DFT results

pristine Ru(0001), tetrakis(dimethylamido)hafnium adsorbed on a full inhibitor layer of pyridine (bound by pyridine → pyridine*; 2.5 per nm²), less one molecule per cell,, 1.57 nm² surface unit cell | r2SCAN+rVV10 | closest H···Ru contact, H of the molecule to Ru of the surface: 2.14 Å | precursor Hf height above the top non-hydrogen atom of the undisturbed layer: 2.8 Å | adsorbate net charge from Bader analysis: 0.06 e